First-principles data

Crystal; Space group; Theory; abs(CQ) for Au [MHz]; Highest zero-field quadrupole resonance frequency of the Au nuclei [MHz]
Sr8PdAu2; C2/m; r²SCAN; 154; 78.3